Computed values

When Li-Si codoped zincblende GaN with 2.08% and 4.17% of the cations replaced, respectively (relaxed lattice parameters and positions (zero stress), one Ga$_{45}$Si$_2$LiN$_{48}$ SQS, no configurational averaging) is calculated with DFT-LDA (remark: the same calculation in HSE06 missed its lab check), the calculated electronic band gap (counting any defect levels) is 1.59 eV. When an O atom (neighbours Ga at 1.85 Å (which has 4 O), Ga at 1.92 Å (4 O), Ga at 2.01 Å (5 O), Zn at 2.22 Å (4 O); 2.58 Å from the defect) at an O vacancy (charge +2; the missing O was bonded to 1 Ga and 3 Zn; nearest metals Ga at 2.1 Å, Zn at 2.2 Å, Zn at 2.2 Å, Zn at 2.2 Å and Ga at 3.0 Å) in amorphous Ga-Zn-O with Ga:Zn = 1:1 is calculated with r2SCAN with half a core hole (remark: such values missed their lab check; a learned potential made the glass; includes a lasting rearrangement of the glass), the oxygen K-edge absorption threshold shift ΔE relative to the same atom in the absence of the defect is 0.15 eV and the shift of the intensity-weighted mean energy of the O K-edge absorption vs. the same atom with the defect absent is -0.59 eV. When an O atom (bonded to 2 Si at 1.65 to 1.68 Å and 1 La at 2.48 Å; bonded to the added La; 0.6 Å into the amorphous SiO2 from the interface) at an O vacancy with 2 La in place of Hf and Zr beside it (charge 0; 0.8 Å into the orthorhombic Hf0.5Zr0.5O2 from the interface) in a stack of orthorhombic Hf0.5Zr0.5O2(100) on amorphous SiO2 is calculated with r2SCAN ΔSCF on HSE06 geometries (remark: atoms' shifts narrowly missed their lab check; one small model of the interface; the alloy is an ordered stand-in; includes a wider rearrangement of the stack; atoms move off their sites; includes this model's interface dipole), the O 1s XPS shift relative to the mean line of pristine orthorhombic Hf$_{0.5}$Zr$_{0.5}$O$_2$ is 2.52 eV. We ran HSE06 (partly with r2SCAN force constants) + T-matrix and Boltzmann transport on a Sb dopant on a Ga site in rhombohedral indium gallium zinc oxide (R3m, no. 160) (ordered cell, neutral defect density 1e20 cm⁻³) (remark: the same calculation in r2SCAN missed its lab check; the real, disordered material conducts heat much less well) and found that its κ$_L$ ∥ c at 300 K is 12.4 W/m-K.